With SCAN, we obtain for In4P2BiSb (space group Pmm2) an atomic volume of 30.6 A^3/atom.

Calculations on Na1 O4 Se1 (space group P-1, No. 2) with DFT (PBEsol) (remark: doubtful) yield a directional harmonic mean hole mass ⟨1/mh*⟩⁻¹ of 7.546 m_e.

With DFT (PBEsol), we obtain for Bi2 I1 In1 S4 (space group C2/m, No. 12) an atomic volume of 26.6 A^3/atom.

Calculations on Bi1 N1 Ni1 O1 (space group P4/nmm, No. 129) (pressure: 12 GPa) with rSCAN yield a calculated band gap of 0.00 eV.

With DFT (PBEsol), we obtain for Ge1 Nb2 P7 Ta2 (space group P1, No. 1) a heat of formation of -0.69 eV/atom.

Calculations on Pb2HgSnS4 (space group R-3m) with PET-OMAD-S (machine-learned potential) (remark: without LO-TO splitting) yield a maximum zone-center phonon frequency (no LO-TO splitting) of 223 cm-1.

With hybrid DFT (HSE06), we obtain for La3RuPb (space group Pm-3m) (on the lattice of La3RuSn) a calculated band gap of 0.00 eV.

Calculations on Ag2 Ba2 O2 S2 Zn1 (space group I4/mmm, No. 139) with hybrid DFT (HSE06) yield a calculated lowest direct band-gap energy E_dir of 1.901 eV.

With PET-OMat-S (machine-learned potential), we obtain for Pt7Pd2 (space group P-62m) an elastic stiffness coefficient c44 of 6.84 GPa, a νH of 0.449, a longitudinal acoustic velocity (polycrystalline average) of 3.661 km s⁻¹, a transverse elastic wave velocity in the polycrystal of 1.111 km s⁻¹ and a θD^el of 150.6 K.

With optB88-vdW, we obtain for Ba1 Mo2 O11 Se2 (space group Cmc2_1, No. 36) ((010) in-plane biaxial strain of +2.25%) an atomic volume of 16.0 A^3/atom.

Calculations on C7H10O5 (space group P1, No. 1) (pressure: 3 GPa) with r²SCAN+D3(BJ) (remark: without LO-TO splitting) yield a maximum zone-center phonon frequency (no LO-TO splitting) of 3213 cm-1.

With SevenNet-0 (machine-learned potential), we obtain for Hf3 O1 Si1 (space group Cmcm, No. 63) a compression modulus of 170 GPa.

With hybrid DFT (HSE06), we obtain for Be4ZnTe5 (space group R-3m) a calculated band gap of 0.00 eV.

Calculations on cesium sodium scandium chloride double perovskite (space group Fm-3m, No. 225) ((001) in-plane biaxial strain of -2%) with hybrid DFT (HSE06) yield an atomic volume of 29.0 A^3/atom.

With DFT (PBEsol), we obtain for Be2 Hg2 Te5 Zn1 (space group I-4m2, No. 119) an electron effective mass of 0.08 m_e.

With PBEsol+SOC, we obtain for CaMn3SiGe3O12 (space group R-3) (remark: not the ground state; doubtful) a directional harmonic mean hole mass ⟨1/mh*⟩⁻¹ of 5.736 m_e.

With B3LYP, we obtain for As3 Cs1 Hg2 Mg2 (space group Pmmm, No. 47) a calculated lowest direct band-gap energy E_dir of 0.913 eV.

Calculations on Cu8 Ir1 Ni2 Ru1 (space group I4/mmm, No. 139) with DFT (r2SCAN) yield an atomic volume of 11.8 A^3/atom.

With hybrid DFT (HSE06), we obtain for H2 Mn2 O3 (space group P-3m1, No. 164) (using the H2Zn2O3 cell parameters) a total magnetic moment per atom of 1.43 μ_B/atom.

Calculations on C6 Mo2 Nb1 Si3 (space group P3m1, No. 156) with DFT (r2SCAN) yield an atomic volume of 11.8 A^3/atom.

With GFN1-xTB (tight binding), we obtain for ordered Al0.625Ga0.375As (space group Pmm2, No. 25) an atomic volume of 22.5 A^3/atom.

Calculations on an isolated sheet of As1 Cr1 S4 (using the CrPS4 cell parameters) with rev-vdW-DF2 yield a largest local spin magnetic moment μ_spin of 2.690 Bohr magnetons.

Calculations on Ge2 Mg1 Pt4 Sc1 (space group Amm2, No. 38) with DFT (r2SCAN) yield a heat of formation of -0.85 eV/atom.

Calculations on Sc4ZrAg5 (space group P4/mmm) with r²SCAN+D3(BJ) yield an atomic volume of 19.5 A^3/atom.